r²SCAN, with faces that a learned potential relaxed and DFT didn't predicts that chromium telluride (Cr₃Te₄) [C2/m] has a formation energy of a 5 nm particle, from slabs that a learned potential relaxed and DFT didn't of -0.346 eV per atom.